Simulation summary

Q: What does HSE06 give for an O atom (bonded to 3 Al at 1.76 to 1.83 Å; 3.4 Å from the defect's centre; 4.1 Å into the amorphous Al2O3 from the interface) at an O vacancy with 2 N in place of 2 O beside it (charge 0; 0.7 Å into the amorphous Al2O3 from the interface) in a stack of amorphous Al2O3 on amorphous InGaZn4O7 (remark: one small model of the interface; includes a wider rearrangement of the stack; atoms move off their sites)?
A: The net charge on O from ground-state IAO population analysis is -0.92 e.

Task: estimate the PBEsol ΔSCF on r2SCAN+rVV10 geometries result for an O atom (bonded to C and Ti, and to 2 Mo of the surface) of intact adsorbed Ti(OiPr)4 on uncovered (110) face of molybdenum (θ = 0.65 nm⁻²) (remark: its lab check passed, but had no case like this).
Answer: O 1s binding energy (referenced to the Fermi level, calibrated to one measured line) 532.17 eV

Q: What does HSE06 ΔSCF on r2SCAN+rVV10 geometries give for a Si atom (in Cl3Si; bonded to 3 Cl, and to Zn of the surface) of the adsorbed product of the step Si2Cl6 → SiCl3* + SiCl3* (SiCl3 = trichlorosilyl) on clean wz-ZnO(10$\bar{1}$0) surface (θ = 0.75 nm⁻²) (remark: not checked against measurements; the product may have lower forms)?
A: The chemical shift ΔE$_{b}$ of the silicon 2p3/2 binding energy relative to silicon bonded to 3 chlorine atoms and to silicon in Si$_{2}$Cl$_{6}$ vapour is -1.84 eV.

Task: estimate the r2SCAN on r2SCAN+rVV10 geometries result for one N2 molecule in amorphous MgSiO3 (at one cell's lowest site, centred 2.36 Å from the nearest atom of the undisturbed glass, closest contact N to Mg 2.30 Å) (remark: not checked against measurements; a learned potential made the glass).
Answer: dissolution energy (referenced to the free gas, negative if favorable) 0.70 eV

Task: estimate the r²SCAN result for Ru grain-boundary diffusion in fcc Ir along the Σ5 (210)[001] symmetric tilt boundary (remark: this method missed its lab check).
Answer: substitutional Ru energy relative to the most stable Ru site there 0.00 eV, E(Ru_Ir + V_Ir pair) − E(most stable Ru state there) 1.36 eV and Ru interstitial(cy) energy relative to the Ru ground-state configuration there 1.96 eV

Q: What does HSE06 give for a Si atom (bonded to 3 N at 1.71 to 1.77 Å and 1 Se at 2.29 Å; bonded to the added Se; 2.1 Å into the amorphous Si3N4 from the interface at the metal face (0001) of Al0.25Ga0.75N) at an N dangling bond (backed by two Si and one Al) with Se in place of the N (charge +1; spin moment 1 μB; 1.4 Å into the amorphous Si3N4 from the interface at the metal face (0001) of Al0.25Ga0.75N) in a stack of Si$_{3}$N$_{4}$/Al$_{0.25}$Ga$_{0.75}$N (polar faces) (remark: one small model of the interface; its carriers may lie in a trap of the stack's own)?
A: The net charge on Si from ground-state IAO population analysis is 1.31 e.

Task: estimate the rev-vdW-DF2 result for the band of the symmetric N-H stretch of NH2 bonded to two Ru (2 modes per cell) at the reacting site after the step N2H4 → NH2* + NH2* (N2H4 dissociates at its N-N bond) on bare Ru(0001) (1.0 nm² cell) (remark: the product may have lower forms).
Answer: ⟨d⟩ of the stretching bonds 1.027 Å

Q: What does transition-state theory on HSE06-D3(BJ)//r2SCAN+rVV10 with a ωB97M-V cluster correction give for the reaction Y-O-H* + AlMe3 → Y-O-AlMe2* + CH4 (next cycle's ligand exchange; following O-H* + YCp3 → O-Y(C5H5)2* + CpH and then O-Y(C5H5)2* + H2O → O-Y(C5H5)(OH)* + CpH and then O-Y(C5H5)(OH)* + H2O → O-Y(OH)2* + CpH; the grafted Y is bonded to three O and one OH of the surface) on α-cristobalite SiO2(101) with 4.9 single silanols per nm² (1.63 nm² cell) (remark: r2SCAN+rVV10 missed its lab check on barriers; a surface group had already gained or lost an atom, unlike in the equation; the starting fragment isn't quite the equation's)?
A: The lg(k/s⁻¹) for passage over the barrier from the adsorbed state at 100 °C is -4.4, the lg(k/s⁻¹) for passage over the barrier from the adsorbed state at 200 °C is -0.7, the lg(k/s⁻¹) for passage over the barrier from the adsorbed state at 300 °C is 1.7 and the lg(k/s⁻¹) for passage over the barrier from the adsorbed state at 400 °C is 3.4.

Task: estimate the HSE06 result for Ca on Al's site next to Ca on Al's site in α-Al2O3 (R-3c) (charge -1, spin 1/2, about C1 symmetry, nucleus: Al with 6 O at 1.85 to 1.98 Å, 2.76 Å from the atom with the most spin) (remark: the isotropic part lacks core polarization).
Answer: a$_{iso}$(²⁷Al) -11.2 MHz and ²⁷Al dipolar hyperfine coupling b (A$_{∥}$ = a$_{iso}$ + 2b) 0.71 MHz

Task: estimate the r2SCAN+rVV10//rev-vdW-DF2 result for CCO adsorbed on the Al/Ru-terminated RuAl(110) surface (remark: the same calculation in rev-vdW-DF2 missed its lab check; the slab's lower magnetic state isn't used).
Answer: ΔE$_{form}$ with CH$_{4}$, H$_{2}$O and H$_{2}$ gases as the energy reference 3.23 eV

Q: What does r2SCAN+rVV10 give for a free-standing (011) film of 8 cation layers cut from polar orthorhombic (Pca21) ZrO2 (polar axis c, with 1 × (3 O replaced by 2 N) on each face per 38 Å² cell) (remark: not checked against measurements; the k-mesh can miss a band edge)?
A: The EA (positive polar face) is 2.49 eV.

Task: estimate the r2SCAN+rVV10 result for the band of the antisymmetric Hf-O stretch of O bonded to three Hf and Ti (mixed with the Hf-O stretch of O bonded to Hf and Ti; Ti-O stretch of O bonded to three Hf and Ti; one mode per cell) at the reacting site after the step O-H* + TiCl4 → O-TiCl3* + HCl on hydroxylated monoclinic HfO$_{2}$($\bar{1}$11) with terminal and bridging OH densities of 2.3 and 2.3 nm⁻² respectively (cell area 1.3 nm²) (remark: the product may have lower forms).
Answer: ⟨d⟩ of the stretching bonds 2.264 Å and Cartesian spring constant between the bonded atoms along the internuclear axis 0.2 eV/Å²